rev-vdW-DF2//r2SCAN+rVV10 run on otherwise H-terminated 4H-SiC(0001) with bilayer steps, reaction NH3(g) → NH2* + H* (dissociative adsorption; NH2 goes to the Si atom and H to the C atom) at an atom of a step's edge and a top atom bonded to it (bare C and bare Si), 2.62 nm² surface cell (remark: r2SCAN+rVV10 missed its lab check on barriers) finished: activation barrier relative to the adsorbed state = 0.68 eV, saddle-point energy relative to the separated reactants = -1.01 eV, energy barrier of the reverse step = 2.32 eV